First-principles data

[r2SCAN+rVV10] cadmium arsenate (space group P21/c), (010) face: surface formation energy = 0.75 J/m^2
[r2SCAN+rVV10] Si24TeSe47 (space group P1), (10-1) face: surface formation energy = 0.12 J/m^2
[r²SCAN] MgInAlO4 (space group Cmcm), (110) face: surface formation energy = 1.29 J/m^2
[r2SCAN+rVV10] CsCl-type LaZn, (211) face (remark: perhaps lowered by a distortion): surface formation energy = 1.06 J/m^2
[PBEsol] TiPd2 (space group I4/mmm), (103) face: surface formation energy = 1.96 J/m^2
[r²SCAN] MgZnTi2O6 (space group R3), (01-15) face: surface formation energy = 1.23 J/m^2
[r²SCAN] OsB (space group P-6m2), (30-31) surface: surface formation energy = 3.43 J/m^2
[r²SCAN] NbCuSi (space group Pnma), (013) surface: surface formation energy = 2.24 J/m^2
[r²SCAN] CdZn3O4 (space group Pmn21), (210) face: surface formation energy = 1.02 J/m^2
[r²SCAN] Fe2NiB (space group I-4), (310) face: surface formation energy = 2.59 J/m^2
[r2SCAN+rVV10] Mg3ZnS4 (space group Pmn21), (110) face: surface formation energy = 0.70 J/m^2
[r²SCAN] Hg8Cd7PtO16 (space group C2/m), (20-1) face (remark: may be polar): surface formation energy = 0.57 J/m^2
[r²SCAN] Ba15MnO4F24 (space group Cm), (24-1) face: surface formation energy = 0.36 J/m^2
[r2SCAN+rVV10] chalcopyrite BeGeP2, (110) face: surface formation energy = 1.28 J/m^2
[RPBE] AuGa (space group Pnma), (100) surface: surface formation energy = 0.54 J/m^2
[r2SCAN+rVV10] Ca2PO3N (space group Pnma), (010) face: surface formation energy = 1.16 J/m^2
[r2SCAN+rVV10] Y12Sn5S28 (space group P1), (111) surface: surface formation energy = 0.67 J/m^2
[r²SCAN] SrRhPtSn2 (space group P4/nmm), (201) face: surface formation energy = 1.05 J/m^2
[r2SCAN+rVV10] AgGaSnSe4 (space group I-4), (101) face: surface formation energy = 0.51 J/m^2
[r²SCAN] Ca7ZnZr8(BO3)16 (space group R-3), (10-14) face: surface formation energy = 0.93 J/m^2
[r2SCAN+rVV10] Ge3AsP2 (space group C2/m), (20-1) surface: surface formation energy = 0.16 J/m^2
[r²SCAN] CsDySiS4 (space group P212121), (001) face: surface formation energy = 0.16 J/m^2
[r2SCAN+rVV10] Hg2SiS4 (space group I-42m), (301) face: surface formation energy = 0.34 J/m^2
[r²SCAN] ErTi2Fe9 (space group R-3m), (0001) face: surface formation energy = 2.29 J/m^2